First-principles data

Formula	Symmetry	System	Method	Remark	Result
amorphous InGaO_x (In/Ga = 3/1)	-	O atom (bonded to 3 In; 2.96 Å from the defect) at an O vacancy (charge 0; the missing O was bonded to 3 In; nearest metals In at 1.7 Å, In at 2.0 Å, In at 2.1 Å, In at 3.7 Å and In at 3.7 Å)	LAK on r2SCAN geometries	such values missed their lab check; a learned potential made the glass; the structure isn't a minimum in HSE06; it may ionize in a larger cell	¹⁷O QCC (C_Q) 5.16 MHz
the reaction TiCpCl3* + Al* → TiCpCl2* + AlCl* on Al-terminated γ-TiAl(110)	-	-	harmonic transition-state theory on RPBE//rev-vdW-DF2	may include the slab's own magnetism	log10 of the site-normalized forward rate constant in s⁻¹ at unit coverages, 200 °C 9.4; log10 of the site-normalized forward rate constant in s⁻¹ at unit coverages, 300 °C 9.9; log10 of the site-normalized forward rate constant in s⁻¹ at unit coverages, 400 °C 10.3; log10 kb (s⁻¹ per site, unit coverages) at 300 °C -0.6
O on As's site with added H near the interface of Al2O3 on As-terminated In0.5Ga0.5As(001)	-	4.4 Å into the In0.5Ga0.5As from interface 1, the upper As-terminated (001) face of In0.5Ga0.5As against Al2O3	HISS	one site in one model; not checked against measurements	passivation reaction energy Er (products minus reactants) using H2 molecules as the reference, with the Fermi level halfway between the In0.5Ga0.5As band edges -0.37 eV
cleavage of the Si–N bond of the silicon nitride cluster model Si(NH2)2F-NHSiH3 by HCl in aqueous solution	-	3 further explicit waters, etchant at 1 mol/L, its parts already together, an alternative to the lowest path found, associative path	PBE0-D3(BJ)/SMD//B3LYP-D4	this method missed its lab check; ωB97M-V's Si-N barriers are far below those from measured etch rates	largest free energy barrier at 25 °C measured from the reactants or any preceding minimum 114.2 kJ/mol
2-atom Ti cluster on bare NiSi(010), in the setting Pnma, whose b is the shortest axis	-	lowest form found, including any reaction with the surface	r2SCAN+rVV10	may include a change of the surface itself; it reacts with the surface, and a lower structure may well be missing; the thin slab distorts; the surface is metastable, as it has a lower form	minimum Ti–Ti distance within the cluster 3.20 Å; nearest-neighbor distance to a surface Si atom 2.47 Å; Bader charge transfer from the cluster to the support (positive when the cluster loses electrons) 2.48 e; ms of the cluster (Hirshfeld, net) 1.5 μ_B; adhesion energy of the cluster to the support, without cluster relaxation energy (positive = attractive) 10.12 eV
the reactant complex of the gas-phase abstraction ReF6 + H → ReF5 + HF	-	triplet	ωB97X-D3(BJ)	-	entropy relative to the separated reactants at 298 K and 1 bar -31.6 J/(mol K); total Hirshfeld charge of the reactant 1 fragment 0.00 e; net spin population (α − β) on the first reactant moiety 1.01
first intermediate in the aqueous cleavage of the Si-N bond of Si(NH2)3-N(SiH3)2 (a cluster model of silicon nitride) by F⁻ with NH4⁺	-	3 further explicit waters, etchant at 1 mol/L, its parts already together, associative path; at this point: adduct	ωB97M-V/SMD//B3LYP-D4	-	Wiberg bond index of the Si–N bond to the leaving group 0.60; central Si atomic charge (IAO) 1.71 e; IAO charge on the leaving N -1.32 e; new-bond Si–O Wiberg index 0.66
vacant Si site near the boundary between Si4O5N2 and a Si(001) substrate	-	3.3 Å into the Si from interface 2, at a site bonded to 4 Si	r²SCAN	one site in one model; shallow levels aren't counted; includes a wider rearrangement of the stack; the carrier is trapped on other atoms nearby; probably a metastable form	ground-state charge state in the p-type limit (EF at the Si VBM) 1 e; defect charge state with the Fermi level at the Si conduction band edge -2 e
gas-phase dissociation aniline → C6H6N (SMILES [NH]c1ccccc1) + H	-	-	PBE0-D3(BJ)//ωB97X-D3(BJ)	not checked against measurements	bond dissociation energy at 0 K 3.78 eV
Cu in place of one Si atom 2.7 Å below the Si-terminated IrSi(011) surface	-	axes b < a < c	r2SCAN+rVV10 on rescaled rev-vdW-DF2 geometries	the same calculation in rev-vdW-DF2 missed its lab check on pure metals	E_sub (Cu replacing Si, solid Cu and Si as references) 2.89 eV; seg. energy (ref. like site at depth 4.5 Å, negative favors this site) 0.17 eV
amorphous InGaZnO4 with 6.9 OH per nm²	-	surface O atom (bonded to 2 H and 2 Zn; donating an H bond to F, donating an H bond to O; 0.1 Å below the adsorbate-free surface's top heavy atom) beside intact adsorbed WF6, coverage 0.86 per nm²	HSE06 ΔSCF on r2SCAN+rVV10 geometries	its lab check passed, but had no case like this; one small patch, and a learned potential made the glass; the surface is metastable, as it has a lower form; a bond of the surface opens	oxygen 1s ionisation energy referred to the adsorbate-free surface's vacuum level after calibration against a single measured line 538.61 eV; ΔEB(O 1s) relative to the substrate line 4.07 eV
pristine iridium (111) substrate	-	Cl atom (bonded to 3 Ir of the surface) of the adsorbed product of the step AlCl3 → AlCl2* + Cl*, coverage 0.98 per nm²	PBEsol ΔSCF on r2SCAN+rVV10 geometries	not checked against measurements; the product may have lower forms	ΔBE(Cl 2p3/2) vs. Cl bonded to Al in AlCl3(g) (adsorbate-free surface work function Φ added) -1.91 eV
clean Ge(111) 2×2 surface with Ge adatoms	-	reaction SiH2Cl2(g) → SiHCl2* + H* (dissociative adsorption; SiHCl2 goes to the Ge rest atom and H to the Ge adatom) at an adatom and the nearest rest atom (bare Ge and bare Ge), 1.66 nm² cell	RPBE//r2SCAN+rVV10	not checked against measurements	binding energy before reaction (negative if bound) 0.19 eV; overall reaction energy, from the separated reactants to the product 0.69 eV; ΔE_rxn from the separated reactants to the product, at the most favourable site found -0.32 eV
amorphous multicomponent oxide with In, Ga and Zn cations in a mole ratio of 1:1:2	-	O atom (neighbours Ga at 1.85 Å (which has 4 O), Zn at 1.96 Å (4 O), Zn at 2.06 Å (4 O), In at 2.27 Å (6 O); 2.86 Å from the defect) at an O vacancy (charge +2; the missing O was bonded to 1 In, 1 Ga and 2 Zn; nearest metals Zn at 2.4 Å, In at 2.4 Å, Zn at 2.6 Å, Ga at 2.8 Å and Ga at 3.6 Å)	r2SCAN ΔSCF	not checked against measurements; a learned potential made the glass; includes a lasting rearrangement of the glass; without the cell's charged background, about 0.2 eV higher per unit of positive charge	O 1s binding energy relative to the average for oxygen in the defect-free film 0.59 eV
the aqueous equilibrium [Sn(H2O)5]²⁺ + Cl⁻ ⇌ [SnCl(H2O)3]⁺ + 2 H2O	-	-	ωB97M-V/SMD//B3LYP-D4 with 12 explicit outer waters	this method missed its lab check; the method's mean absolute error on like measurements is 1.8 log units	base-10 logarithm of the binding constant K at 25 °C -1.9; ΔG°_rxn(25 °C) 10.8 kJ/mol
lone antimony atom on a free-standing one-layer 1H-WS2 membrane with a top-side S vacancy dimer	-	-	r2SCAN+rVV10	not checked against measurements	penetration barrier from above, relative to the landing site 7.08 eV; Ea for penetration of the sheet from below, from the landing site 4.30 eV
RhSi	No. 62	O_i center, under 1 bar of O2, if no compound forms	r²SCAN	not checked against measurements	log₁₀ solubility of O (O/host atomic ratio) at 100 °C -8.6; log₁₀ solubility of O (O/host atomic ratio) at 400 °C -7.0; log₁₀ solubility of O (O/host atomic ratio) at 800 °C -6.1
bare Ru(0001) surface relative to amorphous Al2O3 with 7.2 OH nm⁻²	-	initial uptake of bis(ethylcyclopentadienyl)ruthenium after the inhibitor aniline (100 Pa; a layer with a one-molecule gap in each cell wherever it stays), precursor at 10 Pa	transition-state theory on r2SCAN+rVV10 (no better than guessing on published processes)	this method missed its lab check on sticking probabilities; first steps on ideal surfaces, not a film's selectivity; one patch of a glass that a learned potential made; the slab has a lower form; this approach missed its lab check on selectivity; uptake on Ru(0001) may be too high	log10 of the uptake rate ratio of Ru(0001) to Al2O3 at 150 °C 17.6
Mo	Im-3m	step along [01-1] (that of faces tilted towards (111)) on the (211) surface, unreconstructed, one layer high, from the vicinal (533) surface with terraces 14.4 Å wide	RPBE on rescaled PBEsol geometries	rough, as it depends on the slab's thickness; such dipoles came out smaller than the few measured ones	step-edge dipole p_step per unit cell along the step (positive if the work function drops) 0.104 D
vapor-phase CF3CHFCHF2 splitting into neutral CHF2CHF and CF3 fragments	-	parent molecule: 1,1,1,2,3,3-hexafluoropropane	ωB97M-V//ωB97X-D3(BJ)	not checked against measurements	bond dissociation energy at 0 K 4.07 eV
the aqueous half-reaction [SnCl2(OH)2(H2O)2] + 2 H⁺ + 2 e⁻ ⇌ [SnCl2(H2O)2] + 2 H2O	-	-	ωB97M-V/SMD//B3LYP-D4 with 12 explicit outer waters plus a DLPNO-CCSD(T) correction found without them	the method's mean absolute error on like measurements is 0.09 V	standard redox potential (vs. SHE) 0.08 V
clean (110) surface of tungsten	-	reaction Hf(NMe2)4 → C8H23HfN4* + H* (by C-H scission; Hf(NMe2)4 = tetrakis(dimethylamido)hafnium) at a full inhibitor layer of CF3COOH (bound by CF3COOH → C2OF3* + O* + ½ H2; 3.4 per nm²), 1.48 nm² cell, gas at 10 Pa	transition-state theory on optB88-vdW//r2SCAN+rVV10	not checked against measurements; from a constrained structure, not a true saddle; the adsorbed precursor is ionized, so this holds only at about one per cell; with estimated vibrations	decadic logarithm of the rate coefficient in s⁻¹ for reaction out of the adsorbed state at 250 °C 12.8
amorphous In-Ga-Zn oxide (In:Ga:Zn = 3:1:1)	-	In atom (neighbours O at 2.07, 2.07, 2.12, 2.16 and 2.23 Å; nearest metal In at 3.07 Å; 2.5 Å from the defect) at an O vacancy (charge +2; the missing O was bonded to 2 In, 1 Ga and 1 Zn; nearest metals Zn at 2.1 Å, In at 2.5 Å, In at 2.5 Å, Ga at 2.7 Å and In at 3.5 Å)	LAK ΔSCF on r2SCAN geometries	not checked against measurements; a learned potential made the glass; includes a lasting rearrangement of the glass; without the cell's charged background, about 0.2 eV higher per unit of positive charge	In 3d binding energy relative to the average for indium in the defect-free film 0.08 eV
HfSi2	No. 63	Si_i center	PBEsol + transition-state theory with r2SCAN vibrations	the same calculation in r2SCAN missed its lab check on diffusion in compounds	log₁₀ of the defect's own diffusivity parallel to b (cm²/s, not multiplied by defect concentration) at 300 °C -12.1
the aqueous cleavage of the Si-N bond of SiF3-NHSiH3 (a cluster model of silicon nitride) by water (helped by NH4⁺)	-	3 further explicit waters, etchant at 1 mol/L, associative path	ωB97M-V/SMD//B3LYP-D4	this method missed its lab check; no saddle was found, so a constrained structure stands in for it	relative electronic energy of TS4 (Si–N bond breaking, separated reactants set to zero) -50.6 kJ/mol
zircon-type HfSiO4	-	H_i-H_i, charge -2, C2 symmetry, local vibrational mode: the highest of 4, shared by the defect's H and H	RPBE at r2SCAN's lattice	-	harmonic frequency ω 2105 cm^-1
wurtzite Ga0.75Sc0.25N with Y on 16.7% of the cation sites	-	stress-free, one quasi-random Ga28Sc12Y8N48 cell	HSE06 on r2SCAN+rVV10 geometries	this method missed its lab check	theoretical Eg (counting any defect levels) 3.37 eV
3C-SiC	No. 216	Ni_C center, charge +2, Ni relaxed off the site, like an interstitial beside a vacancy, no free-carrier scattering, 1e20 defects/cm³	r2SCAN + T-matrix and Boltzmann transport	this method missed its lab check on dopants that give free carriers; the defect's scattering is probably a little low; may not be converged in the phonon mesh	relative decrease in lattice thermal conductivity κL at 300 K 65 %; defect contribution to the thermal resistivity at 300 K 3.7 m K/kW
gas-phase ion-pair formation e⁻ + InMe2(NSi2H6) → InMe(NSi2H6)⁺ + CH3⁻ + e⁻	-	-	CCSD(T)//ωB97X-D3(BJ)	not checked against measurements	thermochemical onset at 0 K 9.00 eV
methylated amorphous SiO2 (a model of SiOCH), with 2.8 Si-CH3 and 1.4 OH per nm²	-	reaction O-H* + Si2Cl6 → O-Si(SiCl3)Cl2* + HCl, 1.45 nm² cell	rev-vdW-DF2//r2SCAN+rVV10	not checked against measurements; one patch of a glass that a learned potential made; the slab may have a lower form	reaction energy from the separated reactants to the adsorbed products -0.67 eV; reaction energy between isolated reactants and isolated products -0.55 eV; gaseous product desorption energy 0.12 eV
transition-state structure for C diffusing into CoSi2(110) (Co/Si termination)	-	1.2 C atoms/nm², between its most stable site on the surface and that up to 2.15 Å deep	rev-vdW-DF2	-	lower of the two C vibrational frequencies perpendicular to the path (host atoms fixed) 434 cm^-1; C vibrational frequency (higher of two transverse modes, frozen lattice) 729 cm^-1
Si0.5Ge0.5(100)-(2×1), with one Cl on each dimer atom	-	etch step Cl2(g) → Cl (held as an anion, near the surface but with no covalent bond to it) + Cl (on the site's own Si and its neighbour Ge), with the surface's Si-Ge parted (the first reaction of Cl2 near the Si-Si back bond of (*Ge)(*GeCl)(*Si)SiCl), 1.22 nm² cell	r2SCAN+rVV10	not checked against measurements; one random arrangement of the alloy	initial-state adsorption energy E_ads (negative values indicate binding) -0.21 eV; reaction energy ΔEr from the isolated reactants to the product -0.30 eV